Simulation summary

SeTe<sub>5</sub>Zn<sub>6</sub> (P3m1) (-2% uniaxial strain parallel to [1-100]) was studied in PET-OMAD-S+D3(BJ) (machine-learned potential), where its volume equals 26 Å³ per atom.
Al<sub>2</sub>BiLaO<sub>6</sub> (P4<sub>2</sub>/mcm) (-1% biaxial strain parallel to (001)) was studied in DFT (PBEsol), where its theoretical band gap equals 2.8 eV.
beta-molybdenum digermanide (I4/mmm) was studied in DFT (PBE), where its density of states within about 0.2 eV of the Fermi level equals 0.253 states/eV per atom and its mean Fermi velocity equals 3.867 10⁵ m/s.
Within Tersoff (force field), ordered Ge<sub>0.25</sub>Si<sub>0.75</sub> (R3m) (+1% biaxial strain parallel to (0001)) is found to have a lowest optical phonon at the zone centre (negative if imaginary) of 141.8 cm⁻¹.